GGA-PBEsol run on hexagonal TaB₂ finished: electronic DOS in a window of about ±0.2 eV centered on the Fermi energy = 0.335 states/eV per atom, Fermi-surface average of vF = 8.822 10⁵ m/s
optB86b-vdW run on CdAu₂Al (space group P4/mmm) finished: electronic DOS in a window of about ±0.2 eV centered on the Fermi energy = 0.258 states/eV per atom, Fermi-surface average of vF = 11.81 10⁵ m/s